First-principles data

According to r2SCAN, Ta4W3 [Cm] has a real part of the relative permittivity at 633 nm of 0.37 and an imaginary part of the dielectric function at 633 nm of 21. According to r2SCAN, Ir1 Mn3 [Pmmn, orthorhombic] has a real part of the relative permittivity at 633 nm of 3.4 and an imaginary part of the dielectric function at 633 nm of 23. According to r2SCAN, Al5 Pt1 Zr1 [P4/mmm, tetragonal] has a real part of the relative permittivity at 633 nm of 0.68 and an imaginary part of the dielectric function at 633 nm of 18. According to r2SCAN, ScHf2Ti3 [P-62m] has a real part of the relative permittivity at 633 nm of 1.7 and an imaginary part of the dielectric function at 633 nm of 32. At the r2SCAN level, HfSe [P-6m2] shows a real part of the relative permittivity at 633 nm of 9.0 and an imaginary part of the dielectric function at 633 nm of 20. At the r2SCAN level, Cu2GaSe3 [Imm2] shows a real part of the relative permittivity at 633 nm of 4.0 and an imaginary part of the dielectric function at 633 nm of 0.67. According to r2SCAN, Ni8SiAs2 [C2/m] has a real part of the relative permittivity at 633 nm of -4.4 and an imaginary part of the dielectric function at 633 nm of 18. At the r2SCAN level, C2 Sb1 Sc4 Te1 [P-6m2, hexagonal] shows a real part of the relative permittivity at 633 nm of 7.4 and an imaginary part of the dielectric function at 633 nm of 12. According to r2SCAN, ScNiZn [Cmcm] has a real part of the relative permittivity at 633 nm of -3.2 and an imaginary part of the dielectric function at 633 nm of 14. At the r2SCAN level, La5 N4 O1 [Immm, orthorhombic] shows a real part of the relative permittivity at 633 nm of 5.2 and an imaginary part of the dielectric function at 633 nm of 2.0. According to r2SCAN, Au4 Bi1 In2 Sn1 [Fmmm, orthorhombic] has a real part of the relative permittivity at 633 nm of -25 and an imaginary part of the dielectric function at 633 nm of 26. According to r2SCAN, Bi1 In1 Pt5 [P4/mmm, tetragonal] has a real part of the relative permittivity at 633 nm of -9.4 and an imaginary part of the dielectric function at 633 nm of 31. According to r2SCAN, Heusler Ir2MnAl has a real part of the relative permittivity at 633 nm of 8.8 and an imaginary part of the dielectric function at 633 nm of 21. At the r2SCAN level, Mo5 Pt1 Ta6 [Immm, orthorhombic] shows a real part of the relative permittivity at 633 nm of -2.1 and an imaginary part of the dielectric function at 633 nm of 32. At the r2SCAN level, Co6 Ge6 U1 [P6/mmm, hexagonal] shows a real part of the relative permittivity at 633 nm of 5.4 and an imaginary part of the dielectric function at 633 nm of 17. At the r2SCAN level, NaIrAs [P4/nmm] shows a real part of the relative permittivity at 633 nm of 8.6 and an imaginary part of the dielectric function at 633 nm of 8.4. At the r2SCAN level, In1 P2 Sc6 Se3 [C2/m, monoclinic] shows a real part of the relative permittivity at 633 nm of 1.2 and an imaginary part of the dielectric function at 633 nm of 10. At the r2SCAN level, Cu1 Ni1 V1 Zn1 [P4mm, tetragonal] shows a real part of the relative permittivity at 633 nm of -0.69 and an imaginary part of the dielectric function at 633 nm of 20. At the r2SCAN level, In1 Pd6 Si1 Sr2 [C2/m, monoclinic] shows a real part of the relative permittivity at 633 nm of 1.3 and an imaginary part of the dielectric function at 633 nm of 16. At the r2SCAN level, LaCu6Al6 [Immm] shows a real part of the relative permittivity at 633 nm of 0.75 and an imaginary part of the dielectric function at 633 nm of 25. According to r2SCAN, Pt5 Si1 Y1 [P4/mmm, tetragonal] has a real part of the relative permittivity at 633 nm of 10 and an imaginary part of the dielectric function at 633 nm of 29. According to r2SCAN+rVV10, Y4BiPSe2 [P2/m] has a real part of the relative permittivity at 633 nm of 4.8 and an imaginary part of the dielectric function at 633 nm of 5.3. According to r2SCAN, Al1 Co2 Fe1 [P4/mmm, tetragonal] has a real part of the relative permittivity at 633 nm of 4.2 and an imaginary part of the dielectric function at 633 nm of 28. At the r2SCAN level, Al1 Au2 Cu1 [I-4m2, tetragonal] shows a real part of the relative permittivity at 633 nm of -14 and an imaginary part of the dielectric function at 633 nm of 19.